DFT results

Ba2Zn2O2SeTe in P3m1, selenium-site arsenic (As(Se)), 1 in every 4 substituted | r2SCAN meta-GGA | a-axis lattice constant 4.234 Å | unit cell dimension c 12.63 Å | mean distance between the dopant and its 3 nearest neighbours 2.491 Å | change in average atomic volume 0.239 %
AgAt in F-43m, (110) surface, d_slab = 11.7 Å | r²SCAN+D3(BJ) (remark: doubtful: the cells may differ in a second way, such as a distortion that only some of them made, so their differences needn't come from the stated change) | valence band maximum below the vacuum level 5.8 eV
Bi8Se5S in C2/m | rev-vdW-DF2 | enthalpy of formation -0.3 eV atom⁻¹
tantalum cobalt nickel silicide (TaCo2NiSi5) in P3m1, (11-20) surface, d_slab = 7.6 Å | BLYP | WF 4.4 eV
intermetallic La2AuGa7 in P-4m2, neutral interstitial lanthanum (La(i)), 30-atom cell, μ_i = μ_i(pure element) | PET-OMAD-S (machine-learned potential) (remark: doubtful: the cell, or its vacuum, may be too small for this result) | E_f 1.8 eV
BiSbTe in Pnma, neutral Bi-on-Te antisite, 24-atom cell, from the pure elements | r2SCAN meta-GGA | E_f 0.9 eV
delafossite YCuO2 in R-3m, copper-site bismuth (Bi(Cu)), 1 in every 13 substituted | DFT-LDA | calculated maximum bandgap in the neighbourhood of the Fermi energy 1.107 eV | calculated energy separation between the highest filled and lowest empty states 0.359 eV; vs experiment: undoped YCuO2 (phase not stated): optical gap = 3.5 eV
MgNbRuAl in F-43m, (110) surface, 17.7 Å film | HSE06 hybrid DFT (remark: doubtful: it includes the strain energy of another functional's geometry) | specific surface energy 2.1 J m⁻²
intermetallic VCu5Al2 in Pmmm, neutral antisite copper on the vanadium sublattice (Cu(V)), calculated in a cell of 32 atoms | r²SCAN+rVV10 | mean density of states in a window of roughly ±0.4 eV centred on E_F 0.315 states/eV per atom | DOS spin polarization near E_F 2.33 % | largest single-site spin moment (m_max) 2.053 μB
WSiGe in Cmmm | GGA-PBEsol | mean atomic volume 14 Å^3/atom
intermetallic SrAgZn2In in C2, silver-site lithium (Li(Ag)), 1 in every 5 substituted | HSE06 hybrid DFT | mean density of states in a window of roughly ±0.4 eV centred on E_F 0.441 states/eV per atom
orthorhombic NiGe in Pnma, (100) surface, 10.6 Å film | DFT-LDA (remark: doubtful: it includes the strain energy of another functional's geometry) | specific surface energy 2.2 J m⁻²